Ti3Bi [C2], neutral antisite bismuth on the titanium sublattice (14-fold site), 32-atom cell, Ti-rich | MACE-MPA-0 (machine-learned potential) | formation energy 1.6 eV
Nb14FePt [P4/mmm], neutral niobium monovacancy (site 2 of 5), 32-atom cell, from the pure elements | DFT-PBEsol | formation energy 2.9 eV
MgTa3B8 [P6/mmm], neutral boron monovacancy (site 2 of 2), 48-atom cell, from the pure elements | r2SCAN+SOC | formation energy 0.0 eV
MnFe3Ni4 [P2/m], neutral manganese monovacancy, 32-atom cell, from the pure elements | DFT-r2SCAN (remark: doubtful: it includes the strain energy of another functional's geometry) | formation energy 1.1 eV
Pt4Cu3Al3 [P3m1], neutral platinum monovacancy (next to 4 Al and 4 Cu), 30-atom cell, from the pure elements | DFT-PBEsol | formation energy 1.9 eV
LiRaAgAs2 [I-4m2], neutral antisite silver on the lithium sublattice, 25-atom cell, from the pure elements | DFT-r2SCAN | formation energy 1.3 eV
Zr2RhPt3Si4 [P-4m2], neutral silicon monovacancy (site 3 of 3), 40-atom cell, from the pure elements | r2SCAN+SOC (remark: doubtful: it includes the strain energy of another functional's geometry) | formation energy 3.5 eV
Ag7Cu2 [C2/m], neutral antisite copper on the silver sublattice (site 2 of 4), 36-atom cell, Cu-rich | BEEF-vdW (remark: doubtful: it includes the strain energy of another functional's geometry) | formation energy 0.2 eV
AuCu4 [C2/m], neutral Cu vacancy, 30-atom cell, Au-rich | DFT-PBEsol (remark: doubtful: it relaxed to a cell whose proportions differ from the given one's by over 8%) | formation energy 1.0 eV
CaSb [P-62m], neutral calcium monovacancy (site 2 of 2), 36-atom cell, Sb-rich | DFT-r2SCAN (remark: doubtful) | formation energy 1.7 eV
Au9CuIn2 [P4/mmm], neutral gold self-interstitial, 24-atom cell, from the pure elements | PET-MAD-S 1.6 (machine-learned potential) | formation energy 2.1 eV
Hg3S2Se [Cm], neutral selenium monovacancy, 36-atom cell, from the pure elements | DFT-PBEsol | formation energy 1.6 eV
CaCu6As2 [P4/mmm], neutral As interstitial, 36-atom cell, from the pure elements | DFT-PBEsol | formation energy 1.2 eV
La5Ag2Sn [I4/mcm], neutral tin monovacancy, 32-atom cell, from the pure elements | DFT-HSE06 (remark: doubtful: it includes the strain energy of another functional's geometry) | formation energy 3.3 eV
Mg5Pt6Ni [Immm], neutral boron at an interstitial site, 36-atom cell, from the pure elements | r2SCAN+rVV10 | formation energy -0.4 eV
AuCuInSn3 [P3m1], neutral gold monovacancy (next to 1 Au, 1 Cu and 6 Sn), 36-atom cell, from the pure elements | vdW-DF-cx (remark: doubtful: it includes the strain energy of another functional's geometry) | formation energy 0.8 eV
Pd2AgSe4 [Fd-3m], neutral Se vacancy, 56-atom cell, from the pure elements | DFT-HSE06 (remark: doubtful: it includes the strain energy of another functional's geometry) | formation energy 0.5 eV
Fr4AuBr3 [Cmmm], neutral Br-on-Au antisite, 32-atom cell, from the pure elements | DFT-r2SCAN | formation energy -3.6 eV
RhNi3Se8 [P-3m1], neutral antisite selenium on the nickel sublattice, 36-atom cell, from the pure elements | HSE06+D3(BJ) (remark: doubtful: it includes the strain energy of another functional's geometry) | formation energy 1.8 eV
Ni3CuAl2 [P4/mmm], neutral nickel monovacancy (next to 8 Al and 6 Ni), 24-atom cell, from the pure elements | DFT (LDA) (remark: doubtful: it includes the strain energy of another functional's geometry) | formation energy 1.5 eV
Ge8S3Se5 [P1], neutral germanium self-interstitial, 32-atom cell, from the pure elements | DFT (LDA) (remark: doubtful: it includes the strain energy of another functional's geometry) | formation energy 1.5 eV
In2Ga5P2As5 [Imm2], neutral indium monovacancy (next to 4 As), 28-atom cell, from the pure elements | GAM (remark: doubtful: it includes the strain energy of another functional's geometry) | formation energy 2.1 eV
Ge3Si2 [I41/amd], neutral antisite silicon on the germanium sublattice (next to 4 Ge), 30-atom cell, Ge-rich | rMS-RPBEl (remark: doubtful: it includes the strain energy of another functional's geometry) | formation energy 0.0 eV
Ta5NbW3Ru3 [Pm], neutral antisite tantalum on the ruthenium sublattice (site 3 of 3), 24-atom cell, from the pure elements | DFT-r2SCAN | formation energy 1.0 eV
NaBa4CuC2O10 [I-42m], neutral barium self-interstitial, 36-atom cell, from the pure elements | DFT-HSE06 | formation energy 2.2 eV
VW2GeSi5 [I4mm], neutral antisite silicon on the germanium sublattice, 36-atom cell, from the pure elements | DFT-r2SCAN | formation energy -0.6 eV
Ti2Sn2SSe7 [P3m1], neutral selenium self-interstitial, 36-atom cell, from the pure elements | optB86b-vdW (remark: doubtful: it includes the strain energy of another functional's geometry) | formation energy 1.1 eV
TiNb14Al [P4/mmm], neutral antisite titanium on the niobium sublattice (site 2 of 5), 32-atom cell, from the pure elements | DFT-PBEsol | formation energy 0.1 eV
Sc3ZrSn2N2 [P3m1], neutral tin monovacancy (next to 3 Sc, 6 Sn and 3 Zr), 32-atom cell, from the pure elements | r2SCAN+SOC (remark: doubtful: it includes the strain energy of another functional's geometry) | formation energy 2.2 eV
Hf4Nb2C3N3 [P2/m], neutral hafnium monovacancy (site 1 of 2), 24-atom cell, from the pure elements | DFT (LDA) (remark: doubtful: it includes the strain energy of another functional's geometry) | formation energy 6.1 eV
Cs2AgAs [Cmcm], neutral copper at an interstitial site, 32-atom cell, from the pure elements | DFT-PBEsol (remark: doubtful) | formation energy 1.7 eV
PdBiSe [P3m1], neutral antisite selenium on the palladium sublattice, 27-atom cell, from the pure elements | DFT-r2SCAN | formation energy 0.7 eV